## triclinic Li2Ba7Cd2P12O40 (space group P-1)
r²SCAN results
ρ: 4.098 g/cm^3
mean nearest-neighbour distance: 1.689 Å
unit-cell parameter a: 7.546 Å
lattice parameter b: 7.795 Å
length of lattice vector c: 15.73 Å
mean bond length between the Cd site and its 6 nearest neighbours: 2.432 Å

## monoclinic intermetallic Ca2Ag2MnNi7 (space group Pm)
r²SCAN results
ρ: 7.360 g/cm^3
mean nearest-neighbour distance: 2.578 Å
unit-cell parameter a: 4.941 Å
lattice parameter b: 4.970 Å
length of lattice vector c: 6.999 Å
cell angle beta (conventional cell): 90.55 °

## HfSc3Zn8 (space group P3m1)
GGA-PBEsol results
ρ: 7.192 g/cm^3
mean nearest-neighbour distance: 2.679 Å
unit-cell parameter a: 5.186 Å
length of lattice vector c: 8.292 Å
mean bond length between the Sc site and its 16 nearest neighbours: 3.052 Å

## tetragonal nickel cadmium phosphide Ni5CdP (space group P4/mmm)
r²SCAN results
ρ: 8.568 g/cm^3
mean nearest-neighbour distance: 2.318 Å
unit-cell parameter a: 3.633 Å
length of lattice vector c: 6.417 Å
mean bond length between the Cd site and its 12 nearest neighbours: 2.626 Å

## tetragonal AlAsS4 (space group I-4)
GGA-PBEsol results
ρ: 2.731 g/cm^3
mean nearest-neighbour distance: 2.203 Å
unit-cell parameter a: 5.618 Å
length of lattice vector c: 8.868 Å
mean bond length between the Al site and its 4 nearest neighbours: 2.268 Å

## orthorhombic strontium gallium tin germanide Sr3Ga2SnGe (space group Imm2)
r²SCAN results
ρ: 4.813 g/cm^3
mean nearest-neighbour distance: 2.892 Å
unit-cell parameter a: 4.341 Å
lattice parameter b: 4.875 Å
length of lattice vector c: 19.36 Å
mean bond length between the Ga site and its 3 nearest neighbours: 2.564 Å

## orthorhombic Hf7NbC2N2 (space group Pmm2)
r²SCAN results
ρ: 12.46 g/cm^3
mean nearest-neighbour distance: 2.229 Å
unit-cell parameter a: 3.263 Å
lattice parameter b: 7.594 Å
length of lattice vector c: 7.496 Å
mean bond length between the Nb site and its 3 nearest neighbours: 2.210 Å

## tetragonal intermetallic CdAg5Zn2 (space group I4/mmm)
r²SCAN results
ρ: 9.600 g/cm^3
mean nearest-neighbour distance: 2.803 Å
unit-cell parameter a: 6.574 Å
length of lattice vector c: 6.264 Å
mean bond length between the Cd site and its 14 nearest neighbours: 2.988 Å

## Ca2TiO4 (space group I4/mmm)
r²SCAN results
ρ: 3.658 g/cm^3
mean nearest-neighbour distance: 2.026 Å
unit-cell parameter a: 3.822 Å
length of lattice vector c: 11.93 Å
mean bond length between the Ti site and its 6 nearest neighbours: 1.932 Å

## orthorhombic intermetallic Fe4Co2PdNi3 (space group Amm2)
r²SCAN results
ρ: 8.922 g/cm^3
mean nearest-neighbour distance: 2.497 Å
unit-cell parameter a: 3.501 Å
lattice parameter b: 3.668 Å
length of lattice vector c: 18.08 Å
mean bond length between the Pd site and its 12 nearest neighbours: 2.567 Å

## monoclinic ordered ZnS0.25Se0.75 (space group Pm)
HSE results
ρ: 4.933 g/cm^3
mean nearest-neighbour distance: 2.410 Å

## MnSn2 (space group I4/mmm)
GGA-PBEsol results
remark: not the ground state
ρ: 7.771 g/cm^3
mean nearest-neighbour distance: 2.851 Å
unit-cell parameter a: 3.190 Å
length of lattice vector c: 12.28 Å
mean bond length between the Sn site and its 10 nearest neighbours: 3.113 Å

## cubic erbium palladium arsenide ErPdAs (space group F-43m)
GGA-PBEsol results
ρ: 9.312 g/cm^3
mean nearest-neighbour distance: 2.723 Å
unit-cell parameter a: 6.288 Å
mean bond length between the As site and its 4 nearest neighbours: 2.723 Å

## tetragonal intermetallic PdRu8 (space group I4/mmm)
r²SCAN results
ρ: 12.34 g/cm^3
mean nearest-neighbour distance: 2.624 Å
unit-cell parameter a: 8.059 Å
length of lattice vector c: 3.793 Å
mean bond length between the Pd site and its 12 nearest neighbours: 2.722 Å

## orthorhombic Sn3GeSi2 (space group C222)
HSE results
ρ: 4.864 g/cm^3
mean nearest-neighbour distance: 2.610 Å
unit-cell parameter a: 6.044 Å
lattice parameter b: 18.13 Å
length of lattice vector c: 6.044 Å

## β-SrSi2
r²SCAN results
ρ: 3.493 g/cm^3
mean nearest-neighbour distance: 2.613 Å
unit-cell parameter a: 4.446 Å
length of lattice vector c: 13.84 Å
mean bond length between the Sr site and its 12 nearest neighbours: 3.300 Å
lab value: density = 3.51 g/cm³ (α-ThSi2 type, high-pressure high-temperature synthesised form, X-ray diffraction), a = 4.438, c = 13.83 Å (α-ThSi2 type, high-pressure high-temperature synthesised form, X-ray diffraction)

## trigonal Hf2ZrSiC4 (space group P3m1), ordering with P3m1 symmetry, 10% of pairs unlike
HSE results
ρ: 7.461 g/cm^3
mean nearest-neighbour distance: 2.052 Å
unit-cell parameter a: 3.505 Å
length of lattice vector c: 21.94 Å

## tetragonal TiHfCN (space group P4/mmm)
r²SCAN results
ρ: 9.562 g/cm^3
mean nearest-neighbour distance: 2.211 Å
unit-cell parameter a: 3.127 Å
length of lattice vector c: 4.481 Å
mean bond length between the Hf site and its 6 nearest neighbours: 2.221 Å

## tetragonal Sr2Ag2PtO2Se2 (space group I4/mmm)
r²SCAN results
ρ: 7.458 g/cm^3
mean nearest-neighbour distance: 2.518 Å
unit-cell parameter a: 4.083 Å
length of lattice vector c: 20.73 Å
mean bond length between the Pt site and its 4 nearest neighbours: 2.041 Å

## monoclinic manganese hafnium silicide Mn2Hf3Si4 (space group C2/m)
r²SCAN results
ρ: 9.264 g/cm^3
mean nearest-neighbour distance: 2.413 Å
unit-cell parameter a: 9.642 Å
lattice parameter b: 3.982 Å
length of lattice vector c: 7.506 Å
cell angle beta (conventional cell): 109.5 °

## rhombohedral hafnium tantalum vanadium oxide HfTaV2O6 (space group R3)
r²SCAN results
remark: not the ground state
ρ: 8.131 g/cm^3
mean nearest-neighbour distance: 2.043 Å
unit-cell parameter a: 5.259 Å
length of lattice vector c: 14.26 Å
mean bond length between the Hf site and its 6 nearest neighbours: 2.096 Å

## C4H12I6O4Ta2 (space group P-1)
HSE06+D3 results
ρ: 4.089 g/cm^3
mean nearest-neighbour distance: 1.542 Å
unit-cell parameter a: 7.013 Å
lattice parameter b: 7.615 Å
length of lattice vector c: 10.13 Å
mean distance between the I site and its first-shell neighbors: 2.761 Å

## hexagonal intermetallic PuIn2 (space group P6/mmm)
GGA-PBEsol results
remark: not the ground state
ρ: 10.86 g/cm^3
mean nearest-neighbour distance: 3.035 Å
unit-cell parameter a: 5.116 Å
mean bond length between the In site and its 3 nearest neighbours: 2.954 Å

## tetragonal yttrium iron oxide Y2Fe2O5 (space group P42/m)
GGA-PBEsol results
ρ: 6.025 g/cm^3
mean nearest-neighbour distance: 1.994 Å
unit-cell parameter a: 6.208 Å
length of lattice vector c: 5.285 Å
mean bond length between the Fe site and its 4 nearest neighbours: 1.904 Å

## triclinic BeK2SiTeSe3 (space group P1)
GGA-PBEsol results
ρ: 3.663 g/cm^3
mean nearest-neighbour distance: 2.512 Å
unit-cell parameter a: 6.484 Å
lattice parameter b: 6.525 Å
length of lattice vector c: 6.694 Å
mean bond length between the K site and its 4 nearest neighbours: 3.289 Å

## tetragonal Rb2Cd2PBi (space group P4mm)
r²SCAN results
ρ: 5.516 g/cm^3
mean nearest-neighbour distance: 3.104 Å
unit-cell parameter a: 4.752 Å
length of lattice vector c: 8.475 Å
mean bond length between the P site and its 4 nearest neighbours: 2.805 Å

## tetragonal nickel niobium germanide Ni2NbGe2 (space group I4/mmm)
r²SCAN results
ρ: 8.511 g/cm^3
mean nearest-neighbour distance: 2.405 Å
unit-cell parameter a: 3.669 Å
length of lattice vector c: 10.30 Å
mean bond length between the Ni site and its 4 nearest neighbours: 2.291 Å

## trigonal SnSi2C3 (space group P3m1)
r²SCAN+rVV10 results
ρ: 4.559 g/cm^3
mean nearest-neighbour distance: 1.872 Å
unit-cell parameter a: 2.877 Å
length of lattice vector c: 10.72 Å
mean bond length between the Sn site and its 7 nearest neighbours: 2.848 Å

## orthorhombic zirconium titanium nickel silicide Zr2TiNi2Si3 (space group Cmc21)
r²SCAN results
ρ: 6.019 g/cm^3
mean nearest-neighbour distance: 2.429 Å
unit-cell parameter a: 3.770 Å
lattice parameter b: 9.896 Å
length of lattice vector c: 12.78 Å
mean bond length between the Ni site and its 4 nearest neighbours: 2.318 Å

## GdScP2 (space group R-3m)
GGA-PBEsol results
ρ: 5.404 g/cm^3
mean nearest-neighbour distance: 2.698 Å
unit-cell parameter a: 3.862 Å
length of lattice vector c: 18.85 Å
mean bond length between the Gd site and its 6 nearest neighbours: 2.791 Å

## tetragonal intermetallic LiZrNiIn (space group P4222)
r²SCAN results
ρ: 6.760 g/cm^3
mean nearest-neighbour distance: 2.695 Å
unit-cell parameter a: 6.422 Å
length of lattice vector c: 6.472 Å

## trigonal V2Re2Se5Te3 (space group P3m1)
rev-vdW-DF2 results
ρ: 7.961 g/cm^3
mean nearest-neighbour distance: 2.575 Å
unit-cell parameter a: 3.412 Å
length of lattice vector c: 25.89 Å
mean bond length between the V site and its 6 nearest neighbours: 2.550 Å